According to rev-vdW-DF2//r2SCAN+rVV10, the reaction [C3H4F3S]* + HfCl4 → Cl* + [C3H4F3S]HfCl3 at a full inhibitor layer of CF3C2H4SH (bound by CF3C2H4SH + OH* → C3H4SF3* + H2O; 3.3 per nm²), less one molecule per cell, on a-HfO2 (6.7 OH/nm²) (lateral cell area: 1.19 nm²) (remark: not checked against measurements; in the adsorbed product the ligand only bridges to the surface; one patch of a glass that a learned potential made) has an adsorbed-product state energy with respect to the isolated reactants of -0.40 eV.
According to transition-state theory on optB88-vdW//r2SCAN+rVV10, the reaction [C5H7O2]* + Ru(EtCp)(NC4H4) → EtCp* + [C5H7O2]Ru(NC4H4)* (Ru(EtCp)(NC4H4) = (ethylcyclopentadienyl)(pyrrolyl)ruthenium) at a full inhibitor layer of acetylacetone (enol) (bound by Hacac → C5H7O2* + ½ H2; 3.4 per nm²) on clean TiN(100) surface (in-plane cell area 1.78 nm², pressure of the gas 10 Pa) (remark: not checked against measurements; from a constrained structure, not a true saddle; its electronic state is in doubt; with estimated vibrations) has a lg(k/s⁻¹) for the reaction starting from the adsorbed state, 250 °C of -51.5.